Simulation summary

crystal	symmetry	case	method	remark	result
hydroxylated monoclinic HfO2(-111), with 2.3 terminal OH and 2.3 bridging OH per nm²	-	C atom (bonded to 2 H, C and Ga, and to Hf of the surface) of intact adsorbed GaEt3, coverage 0.76 per nm²	PBEsol ΔSCF on r²SCAN+rVV10 geometries	not checked against measurements	core-level C 1s binding-energy shift (relative to C bonded to 2 H, C and Ga in gaseous GaEt3) -1.24 eV
gas-phase dissociative electron attachment e⁻ + Ge(OH)(Me-amd) → Ge(Me-amd)⁻ (rearranged) + OH	-	Me-amd: N,N'-dimethylacetamidinato	r²SCAN-D4//ωB97X-D3(BJ)	not checked against measurements	thermochemical reaction threshold ΔE(0 K) 3.94 eV
ruthenium metal (Ru)	P6<sub>3</sub>/mmc, hexagonal	diffusion of interstitial hydrogen, (001) in-plane diffusion, the slowest direction, tunnelling not included	RPBE + harmonic transition-state theory on rescaled r²SCAN geometries and vibrations	the same calculation in r2SCAN missed its lab check on activation energies	common logarithm of the diffusion constant in m² s⁻¹ at 100 °C -15.5; common logarithm of the diffusion constant in m² s⁻¹ at 400 °C -11.3; common logarithm of the diffusion constant in m² s⁻¹ at 800 °C -9.3; diffusion activation energy Q (from the slope of the Arrhenius plot at 400 °C) 0.70 eV; common logarithm of the diffusion frequency factor D₀ in m²/s at 400 °C -6.0
wurtzite Al<sub>0.83</sub>Sc<sub>0.17</sub>N alloyed with In at 2.08% of the cation sites	-	cell relaxed to zero stress, single Al<sub>39</sub>Sc<sub>8</sub>InN<sub>48</sub> SQS, lowest-energy polarization inversion path found with no imposed uniformity, 48 f.u.	LDA	not checked against measurements	ferroelectric switching barrier 80.2 meV per formula unit